Pbcn ZrO₂ (100) slab in vacuum (6 cation layers), Miller indices referred to a 5.0 × 5.6 × 5.2 Å cell, 2 H₂O adsorbed per 29 Å² surface cell on each side / HSE06 on r2SCAN+rVV10 geometries (remark: not checked against measurements; the Pbcn crystal isn't quite a minimum; sensitive to the arrangement of H; the k-mesh can miss a band edge) / average bulk-based EA of the two surfaces: 0.70 eV
freestanding (001)-oriented HfO₂ thin film 8 cation layers thick, cut from the ferroelectric orthorhombic Pca2_1 phase, P ∥ c, 2 H₂O(ads) per face and 1 H⁺ transferred (+ face → − face) per 26 Å² cell / one-shot HSE06 on r2SCAN+rVV10 orbitals and geometries (remark: not checked against measurements; sensitive to the arrangement of H; the k-mesh can miss a band edge) / electron affinity from the bulk CBM at the positive polar surface: 0.64 eV / electron affinity E_vac − EC (bulk EC, surface with negative bound polarization charge): -0.28 eV
slab model of the tetragonal Hf₀.₅Zr₀.₅O₂ (112) surface (P42/nmc, free-standing, 8 cation layers), indices defined for lattice constants 3.6, 3.6, 5.2 Å, hafnium and zirconium occupying alternate planes, double-sided adsorption with 3 HCl per side in a 37 Å² cell / one-shot HSE06 on r2SCAN+rVV10 orbitals and geometries (remark: not checked against measurements; it may have no barrier to the lower form; sensitive to the arrangement of H; only metastable; the k-mesh can miss a band edge) / average bulk-based EA of the two surfaces: 3.81 eV